Simulation summary

Crystal; Space group; Functional; DOS at EF [per eV per atom]
TiRuPdAl; P4mm; r²SCAN; 0.47
tetragonal EuZn2Si2; No. 139; r²SCAN; 0.21
rhombohedral ThReI; No. 166; r2SCAN+rVV10; 0.52
tetragonal YPS; No. 129; r²SCAN; 0.077
hexagonal ScMgAl; No. 194; r²SCAN; 0.70
Co5Ni; Cm; r²SCAN; 0.78
tetragonal SrCoCuGe2; No. 119; r²SCAN; 0.47
Zr2NiRh; P21/m; r²SCAN; 0.76
orthorhombic Sr2Ag5Al3; No. 72; r²SCAN; 0.38
CaMgPd2Al2; P-3m1; r²SCAN; 0.41
tetragonal V5MoFe4; No. 123; r²SCAN; 0.68
orthorhombic CuGaTiSe3; No. 63; r²SCAN; 0.073
hexagonal ZrCu3Al2; No. 191; r²SCAN; 0.47
monoclinic Cu3Au2; No. 12; r²SCAN; 0.27
tetragonal Ba2Cu4BiSb3; No. 115; r²SCAN; 0.32
cubic GaHf4S8; No. 216; r²SCAN; 0.41
cubic Ti3Rh; No. 223; r²SCAN; 0.96
monoclinic Ca6ZnGa3; No. 11; r²SCAN; 0.32
monoclinic Ir2Sn3; No. 15; r²SCAN; 0.34
rhombohedral Cs2ScV3F12; No. 166; r2SCAN+U; 0.11
tetragonal Ca4LaMg5; No. 123; r²SCAN; 0.80
trigonal HfZr3C2S2; No. 156; r²SCAN; 0.17
orthorhombic La4SbSe2S; No. 74; r2SCAN+rVV10; 0.51
orthorhombic Y2Pt3Ga5; No. 36; r²SCAN; 0.40
ThCr2Si2-type PrCo2P2; -; r²SCAN; 0.47
tetragonal LaNiPdSn2; No. 129; r²SCAN; 0.60
LaNi4ZnGa2; R-3m; r²SCAN; 0.52
orthorhombic LaRuZn4; No. 65; r²SCAN; 0.46
L10 PdPt; P4/mmm; r²SCAN; 1.62
Ca2Sc2Sb2O; I4/mmm; r²SCAN; 0.48
trigonal V3CrGa2C2; No. 156; r²SCAN; 0.57
orthorhombic Lu3GaSe2; No. 71; r²SCAN; 0.18